Computed values

PBEsol on HSE06 geometries run on Si-I, hydrogen interstitial defect complexed with a substitutional zinc dopant (Hᵢ–Zn(Si)), charge 0, spin 1/2, about C1 symmetry, nucleus: Si with 3 Si at 2.32 to 2.36 Å and 1 Zn at 2.37 Å, 4.0 Å from the atom with the most spin (remark: probably depends on the cell's size) finished: net spin within the atom's Voronoi cell = 0.080 electrons
r²SCAN on HSE06 geometries run on monoclinic HfO₂ [#14], vacancy on the oxygen sublattice complexed with a vacancy on the hafnium sublattice (V(O)–V(Hf)), charge -3, spin 1/2, on the O site with 3 Hf at a mean 2.08 Å, about C1 symmetry, nucleus: O with 4 Hf at 2.12 to 2.26 Å, 4.88 Å from the atom with the most spin finished: net spin within the atom's Voronoi cell = 0.010 electrons